Relaxed structures from a DFT study of a neutral Sb atom on P's site in clean InP(110)

They can include metastable forms and reference structures, such as a clean host or a free molecule. Learned potentials proposed many of the starting structures, and made any amorphous part.

A slab (H12In54P53Sb), relaxed in r2SCAN+rVV10 with the first 24 atoms held:
120
Lattice="12.4857 0 0 0 11.7716 0 0 0 30" pbc="T T F"
H 0 1.01 6
H 4.162 1.01 6
H 8.324 1.01 6
H 0 6.896 6
H 4.162 6.896 6
H 8.324 6.896 6
H 2.081 3.589 6.261
H 6.243 3.589 6.261
H 10.405 3.589 6.261
H 2.081 9.475 6.261
H 6.243 9.475 6.261
H 10.405 9.475 6.261
In 0 0 7.429
In 4.162 0 7.429
In 8.324 0 7.429
P 2.081 4.414 7.429
P 6.243 4.414 7.429
P 10.405 4.414 7.429
In 0 5.886 7.429
In 4.162 5.886 7.429
In 8.324 5.886 7.429
P 2.081 10.3 7.429
P 6.243 10.3 7.429
P 10.405 10.3 7.429
P 0 1.382 9.541
P 4.161 1.382 9.541
P 8.324 1.382 9.541
In 2.081 2.855 9.467
In 6.243 2.854 9.465
In 10.404 2.854 9.464
P 0 7.267 9.542
P 4.162 7.267 9.542
P 8.324 7.268 9.541
In 2.081 8.74 9.465
In 6.242 8.739 9.464
In 10.405 8.74 9.465
P 2.08 4.316 11.567
P 6.243 4.317 11.563
P 10.405 4.317 11.563
In 0 5.788 11.606
In 4.161 5.787 11.606
In 8.324 5.788 11.604
P 2.081 10.202 11.564
P 6.243 10.203 11.562
P 10.406 10.203 11.562
In 0.001 11.673 11.605
In 4.162 11.674 11.605
In 8.324 11.673 11.605
P 0.001 1.38 13.674
P 4.161 1.381 13.674
P 8.324 1.38 13.672
In 2.081 2.852 13.661
In 6.243 2.85 13.654
In 10.406 2.85 13.654
P 0 7.265 13.675
P 4.161 7.266 13.675
P 8.324 7.268 13.671
In 2.08 8.737 13.656
In 6.242 8.737 13.654
In 10.406 8.737 13.654
P 6.242 4.318 15.743
P 10.407 4.318 15.743
In 0.002 5.789 15.748
In 4.161 5.79 15.747
In 8.324 5.787 15.74
P 2.081 10.202 15.748
P 6.241 10.204 15.743
P 10.406 10.204 15.743
In 0.002 11.676 15.746
In 4.16 11.676 15.746
In 8.324 11.674 15.743
P 2.082 4.316 15.756
P 0.002 1.386 17.817
P 4.16 1.386 17.817
P 8.324 1.389 17.809
In 6.241 2.858 17.839
In 10.406 2.858 17.839
P 0.002 7.267 17.821
P 4.161 7.266 17.821
P 8.324 7.27 17.807
In 2.082 8.742 17.845
In 6.241 8.74 17.836
In 10.406 8.74 17.836
In 2.081 2.861 17.858
P 6.245 4.306 19.938
P 10.403 4.306 19.938
In 4.164 5.787 19.886
In 8.324 5.792 19.868
In 12.483 5.787 19.885
P 2.082 10.187 19.945
P 6.246 10.197 19.926
P 10.403 10.197 19.926
In 0.001 11.675 19.876
In 4.162 11.675 19.877
In 8.325 11.681 19.87
P 2.081 4.306 19.967
P 4.165 1.39 21.964
P 8.324 1.388 21.963
P 12.482 1.389 21.964
P 4.171 7.284 21.969
P 8.324 7.287 21.954
P 12.476 7.283 21.969
In 2.08 2.863 22.113
In 6.244 2.867 22.082
In 10.403 2.867 22.083
In 2.081 8.747 22.094
In 6.247 8.766 22.069
In 10.4 8.765 22.069
In 8.325 5.396 23.609
In 4.164 11.272 23.629
In 8.324 11.276 23.635
In 12.484 11.272 23.629
In 4.258 5.461 23.699
In 12.393 5.46 23.697
P 6.289 4.146 24.303
P 10.361 4.146 24.303
P 2.081 10.044 24.307
P 6.245 10.037 24.297
P 10.403 10.037 24.297
Sb 2.082 4.073 24.695

A slab (H12In54P53Sb), relaxed in r2SCAN+rVV10 with the first 24 atoms held:
120
Lattice="12.4857 0 0 0 11.7716 0 0 0 30" pbc="T T F"
H 0 1.01 6
H 4.162 1.01 6
H 8.324 1.01 6
H 0 6.896 6
H 4.162 6.896 6
H 8.324 6.896 6
H 2.081 3.589 6.261
H 6.243 3.589 6.261
H 10.405 3.589 6.261
H 2.081 9.475 6.261
H 6.243 9.475 6.261
H 10.405 9.475 6.261
In 0 0 7.429
In 4.162 0 7.429
In 8.324 0 7.429
P 2.081 4.414 7.429
P 6.243 4.414 7.429
P 10.405 4.414 7.429
In 0 5.886 7.429
In 4.162 5.886 7.429
In 8.324 5.886 7.429
P 2.081 10.3 7.429
P 6.243 10.3 7.429
P 10.405 10.3 7.429
P -0.001 1.382 9.54
P 4.162 1.382 9.542
P 8.324 1.382 9.54
In 2.081 2.854 9.465
In 6.243 2.854 9.465
In 10.404 2.855 9.465
P 0 7.267 9.542
P 4.162 7.268 9.54
P 8.323 7.267 9.542
In 2.081 8.741 9.466
In 6.243 8.74 9.466
In 10.404 8.739 9.465
P 2.081 4.316 11.564
P 6.242 4.316 11.564
P 10.405 4.318 11.563
In 0.001 5.788 11.606
In 4.162 5.787 11.602
In 8.323 5.787 11.607
P 2.081 10.203 11.566
P 6.243 10.203 11.566
P 10.405 10.201 11.564
In 0 11.673 11.603
In 4.162 11.675 11.606
In 8.325 11.673 11.603
P 0 1.379 13.67
P 4.162 1.379 13.676
P 8.325 1.379 13.671
In 2.081 2.85 13.655
In 6.243 2.851 13.656
In 10.405 2.852 13.655
P 0.004 7.266 13.675
P 4.162 7.268 13.667
P 8.32 7.266 13.675
In 2.082 8.739 13.659
In 6.242 8.74 13.66
In 10.405 8.731 13.653
P 2.083 4.316 15.747
P 6.241 4.317 15.747
P 10.405 4.331 15.737
In 4.162 5.793 15.737
P 10.405 10.192 15.745
In 4.161 11.674 15.748
In 8.328 11.667 15.737
In 12.481 11.667 15.737
In 0.006 5.793 15.751
In 8.319 5.793 15.75
P 2.082 10.2 15.756
P 6.242 10.2 15.757
P 4.162 1.382 17.819
P 8.344 1.386 17.795
P 12.466 1.386 17.795
In 2.068 2.84 17.832
In 6.256 2.839 17.832
In 10.405 2.882 17.835
P 0.003 7.274 17.823
P 4.162 7.263 17.814
P 8.321 7.274 17.823
In 10.405 8.741 17.848
In 2.084 8.742 17.859
In 6.24 8.741 17.859
In 4.162 5.714 19.827
P 2.057 4.284 19.929
P 6.267 4.284 19.928
P 10.405 4.339 19.931
In 0.007 5.814 19.899
In 8.317 5.814 19.898
P 2.062 10.217 19.944
P 6.263 10.218 19.944
In 4.162 11.677 19.887
In 8.348 11.686 19.857
In 12.463 11.686 19.858
P 10.405 10.175 19.955
P 8.347 1.405 21.937
P 12.462 1.405 21.937
P 4.162 1.398 21.967
P 8.342 7.276 22.017
P 12.467 7.276 22.017
In 2.068 2.849 22.072
In 6.256 2.849 22.072
In 10.404 2.901 22.066
Sb 4.162 7.25 22.145
In 10.404 8.764 22.129
In 1.945 8.887 22.149
In 6.379 8.888 22.149
In 0.013 5.371 23.677
In 8.312 5.372 23.676
In 4.162 11.317 23.677
In 8.355 11.372 23.685
In 12.456 11.371 23.685
In 4.162 5.13 23.899
P 10.405 4.138 24.311
P 10.405 10.083 24.332
P 1.992 3.982 24.376
P 6.333 3.982 24.376
P 2.042 10.156 24.376
P 6.283 10.156 24.376

A slab (H12In54P53Sb), relaxed in r2SCAN+rVV10 with the first 24 atoms held:
120
Lattice="12.4857 0 0 0 11.7716 0 0 0 30" pbc="T T F"
H 0 1.01 6
H 4.162 1.01 6
H 8.324 1.01 6
H 0 6.896 6
H 4.162 6.896 6
H 8.324 6.896 6
H 2.081 3.589 6.261
H 6.243 3.589 6.261
H 10.405 3.589 6.261
H 2.081 9.475 6.261
H 6.243 9.475 6.261
H 10.405 9.475 6.261
In 0 0 7.429
In 4.162 0 7.429
In 8.324 0 7.429
P 2.081 4.414 7.429
P 6.243 4.414 7.429
P 10.405 4.414 7.429
In 0 5.886 7.429
In 4.162 5.886 7.429
In 8.324 5.886 7.429
P 2.081 10.3 7.429
P 6.243 10.3 7.429
P 10.405 10.3 7.429
P 0 1.379 9.543
P 4.162 1.379 9.543
P 8.324 1.382 9.542
In 2.081 2.85 9.457
In 6.242 2.853 9.465
In 10.406 2.853 9.465
P 0 7.27 9.541
P 4.162 7.27 9.541
P 8.324 7.266 9.543
In 2.081 8.742 9.467
In 6.244 8.741 9.465
In 10.403 8.741 9.465
P 2.081 4.321 11.545
P 6.239 4.316 11.563
P 10.409 4.316 11.563
In 0 5.791 11.606
In 4.162 5.791 11.606
In 8.324 5.779 11.603
P 2.081 10.202 11.569
P 6.245 10.201 11.566
P 10.403 10.201 11.566
In 4.163 11.672 11.609
In 8.324 11.676 11.609
In 12.484 11.672 11.609
In 2.081 2.854 13.627
P 0.001 1.38 13.678
P 4.161 1.38 13.678
P 8.324 1.396 13.67
In 6.238 2.858 13.659
In 10.41 2.858 13.659
P -0.001 7.263 13.681
P 4.163 7.263 13.681
P 8.324 7.251 13.673
In 2.081 8.732 13.66
In 6.249 8.726 13.651
In 10.398 8.726 13.651
P 2.081 4.32 15.712
P 6.267 10.203 15.732
P 10.381 10.203 15.732
In 4.178 11.648 15.735
In 12.469 11.648 15.735
In 8.324 11.701 15.744
P 6.244 4.32 15.757
P 10.403 4.32 15.757
In 4.166 5.792 15.761
In 8.324 5.797 15.762
In 12.482 5.792 15.761
P 2.081 10.199 15.751
In 2.081 2.752 17.716
P 4.19 1.341 17.81
P 12.458 1.341 17.81
P 8.324 1.39 17.831
P 4.185 7.312 17.809
P 8.324 7.28 17.835
P 12.462 7.312 17.809
In 6.26 8.781 17.849
In 10.387 8.781 17.849
In 6.239 2.861 17.853
In 10.408 2.861 17.853
In 2.081 8.754 17.861
In 8.324 5.788 19.891
In 4.297 5.9 19.904
In 12.351 5.9 19.904
In 0.007 11.686 19.917
In 4.155 11.686 19.917
In 8.324 11.689 19.901
Sb 2.081 4.266 20.018
P 6.269 4.298 19.962
P 10.378 4.298 19.962
P 2.081 10.196 19.965
P 6.244 10.204 19.972
P 10.404 10.204 19.972
P 8.324 1.397 21.999
P 4.189 7.319 22.027
P 8.324 7.279 21.983
P 12.458 7.319 22.027
P 4.182 1.342 22.06
P 12.465 1.342 22.06
In 6.236 2.867 22.121
In 10.411 2.866 22.121
In 2.081 8.758 22.109
In 6.27 8.781 22.138
In 10.378 8.781 22.138
In 2.081 2.747 22.366
In 0.008 5.404 23.672
In 4.155 5.404 23.672
In 8.324 5.398 23.657
In 4.189 11.218 23.717
In 12.458 11.218 23.717
In 8.324 11.306 23.694
P 6.241 4.165 24.327
P 10.407 4.166 24.327
P 2.081 10.006 24.351
P 6.284 10.019 24.382
P 10.364 10.019 24.382
P 2.081 4.216 24.465

A slab (H12In54P53Sb), relaxed in r2SCAN+rVV10 with the first 24 atoms held:
120
Lattice="12.4857 0 0 0 11.7716 0 0 0 30" pbc="T T F"
H 0 1.01 6
H 4.162 1.01 6
H 8.324 1.01 6
H 0 6.896 6
H 4.162 6.896 6
H 8.324 6.896 6
H 2.081 3.589 6.261
H 6.243 3.589 6.261
H 10.405 3.589 6.261
H 2.081 9.475 6.261
H 6.243 9.475 6.261
H 10.405 9.475 6.261
In 0 0 7.429
In 4.162 0 7.429
In 8.324 0 7.429
P 2.081 4.414 7.429
P 6.243 4.414 7.429
P 10.405 4.414 7.429
In 0 5.886 7.429
In 4.162 5.886 7.429
In 8.324 5.886 7.429
P 2.081 10.3 7.429
P 6.243 10.3 7.429
P 10.405 10.3 7.429
P 4.162 1.38 9.545
P 8.325 1.38 9.543
P 12.484 1.38 9.543
In 2.079 2.853 9.465
In 6.244 2.853 9.465
In 10.405 2.856 9.468
P 0.003 7.268 9.541
P 4.162 7.276 9.528
P 8.321 7.268 9.541
In 2.079 8.745 9.468
In 6.244 8.745 9.468
In 10.405 8.735 9.463
P 2.081 4.316 11.566
P 6.243 4.316 11.566
P 10.405 4.333 11.56
In 0.005 5.795 11.61
In 4.162 5.789 11.578
In 8.319 5.795 11.61
P 2.08 10.2 11.573
P 6.244 10.2 11.573
P 10.405 10.187 11.566
In 4.162 11.671 11.611
In 8.331 11.664 11.603
In 12.478 11.664 11.603
In 2.064 2.825 13.642
In 6.26 2.825 13.642
P 4.162 7.267 13.639
P 4.162 1.377 13.68
P 8.35 1.383 13.66
P 12.46 1.382 13.66
In 10.405 2.881 13.655
P -0.001 7.268 13.686
P 8.325 7.268 13.686
In 2.077 8.74 13.672
In 6.246 8.74 13.673
In 10.405 8.743 13.674
In 4.162 5.675 15.614
P 2.051 4.272 15.739
P 6.272 4.272 15.739
P 2.055 10.249 15.739
P 6.269 10.249 15.739
P 10.405 4.325 15.765
In 0.004 5.796 15.761
In 8.319 5.796 15.76
P 10.405 10.21 15.768
In 4.162 11.686 15.767
In 8.346 11.713 15.75
In 12.464 11.713 15.75
P 4.162 1.387 17.846
P 8.33 1.393 17.848
P 12.479 1.393 17.848
P 8.351 7.266 17.844
P 12.458 7.266 17.844
In 2.082 2.859 17.875
In 6.242 2.859 17.875
In 10.405 2.875 17.872
Sb 4.162 7.262 17.854
In 10.405 8.749 17.87
In 1.938 8.867 17.874
In 6.386 8.866 17.874
In 0.005 5.791 19.914
In 8.319 5.791 19.914
In 4.162 11.691 19.918
In 8.346 11.717 19.939
In 12.464 11.717 19.939
P 2.05 4.255 20.016
P 6.274 4.255 20.016
P 10.405 4.31 19.982
P 2.055 10.241 20.007
P 6.269 10.241 20.007
P 10.405 10.2 19.972
In 4.162 5.676 20.086
P 4.162 1.389 22.027
P 0.002 7.279 22.002
P 8.321 7.279 22.002
P 8.351 1.387 22.054
P 12.459 1.387 22.054
In 10.405 2.892 22.149
P 4.162 7.271 22.094
In 2.079 8.752 22.126
In 6.244 8.752 22.126
In 10.405 8.751 22.113
In 2.063 2.837 22.169
In 6.261 2.837 22.169
In 0.005 5.407 23.688
In 8.32 5.407 23.688
In 4.162 11.265 23.687
In 8.336 11.252 23.699
In 12.474 11.252 23.699
In 4.162 5.381 23.753
P 2.067 4.148 24.373
P 6.258 4.148 24.373
P 10.405 4.185 24.362
P 2.08 10.029 24.352
P 6.244 10.029 24.352
P 10.405 9.994 24.356

A slab (H12In54P53Sb), relaxed in r2SCAN+rVV10 with the first 24 atoms held:
120
Lattice="12.4857 0 0 0 11.7716 0 0 0 30" pbc="T T F"
H 0 1.01 6
H 4.162 1.01 6
H 8.324 1.01 6
H 0 6.896 6
H 4.162 6.896 6
H 8.324 6.896 6
H 2.081 3.589 6.261
H 6.243 3.589 6.261
H 10.405 3.589 6.261
H 2.081 9.475 6.261
H 6.243 9.475 6.261
H 10.405 9.475 6.261
In 0 0 7.429
In 4.162 0 7.429
In 8.324 0 7.429
P 2.081 4.414 7.429
P 6.243 4.414 7.429
P 10.405 4.414 7.429
In 0 5.886 7.429
In 4.162 5.886 7.429
In 8.324 5.886 7.429
P 2.081 10.3 7.429
P 6.243 10.3 7.429
P 10.405 10.3 7.429
P 4.162 1.381 9.544
P 8.346 1.386 9.533
P 12.464 1.386 9.533
In 2.065 2.834 9.453
In 6.259 2.834 9.452
In 10.405 2.877 9.473
P 4.162 7.275 9.524
P 8.326 7.269 9.547
P 12.483 7.269 9.547
In 2.074 8.746 9.476
In 6.25 8.745 9.476
In 10.405 8.75 9.476
In 4.162 5.678 11.488
P 2.051 4.275 11.558
P 6.273 4.275 11.558
P 10.405 4.327 11.584
In 0.004 5.799 11.619
In 8.32 5.799 11.619
P 2.054 10.249 11.554
P 6.27 10.249 11.554
P 10.405 10.207 11.585
In 4.162 11.686 11.622
In 8.346 11.71 11.612
In 12.463 11.71 11.612
P 4.162 1.382 13.701
P 8.332 1.389 13.706
P 12.478 1.388 13.706
In 2.081 2.852 13.686
In 6.243 2.852 13.686
In 10.405 2.871 13.686
Sb 4.162 7.264 13.722
P 8.351 7.263 13.703
P 12.458 7.263 13.703
In 10.405 8.744 13.685
In 1.937 8.862 13.684
In 6.386 8.863 13.684
P 2.052 4.27 15.817
P 6.272 4.27 15.818
P 10.405 4.325 15.787
In 0.005 5.795 15.788
In 8.319 5.795 15.787
P 2.053 10.25 15.814
P 10.405 10.209 15.783
P 6.27 10.25 15.815
In 4.162 11.686 15.783
In 8.347 11.714 15.806
In 12.463 11.714 15.806
In 4.162 5.675 15.956
P 4.162 1.379 17.87
P 8.35 1.385 17.895
P 12.46 1.386 17.895
In 2.064 2.83 17.919
In 6.259 2.83 17.92
In 10.405 2.886 17.903
P 0 7.271 17.861
P 4.162 7.27 17.929
P 8.324 7.271 17.861
In 2.078 8.745 17.886
In 6.246 8.744 17.886
In 10.405 8.747 17.881
In 0.006 5.797 19.932
In 8.318 5.797 19.932
In 4.162 11.667 19.93
In 8.332 11.66 19.941
In 12.478 11.66 19.941
P 2.081 4.305 20.002
P 6.243 4.305 20.002
P 10.405 4.324 20.002
In 4.162 5.794 19.986
P 2.08 10.184 19.996
P 6.244 10.184 19.996
P 10.405 10.169 19.998
P 4.162 1.388 22.019
P 8.327 1.386 22.026
P 12.482 1.386 22.026
P 0.005 7.272 22.032
P 8.319 7.272 22.032
In 2.079 2.859 22.144
In 6.245 2.859 22.144
In 10.405 2.864 22.138
P 4.162 7.275 22.076
In 10.405 8.738 22.149
In 6.243 8.752 22.15
In 2.081 8.751 22.15
In 0.002 5.381 23.696
In 4.162 5.373 23.725
In 8.322 5.381 23.696
In 4.162 11.278 23.694
In 8.327 11.275 23.698
In 12.483 11.275 23.698
P 2.076 4.135 24.369
P 6.249 4.135 24.369
P 10.405 4.146 24.359
P 2.081 10.044 24.365
P 6.244 10.044 24.364
P 10.405 10.033 24.362
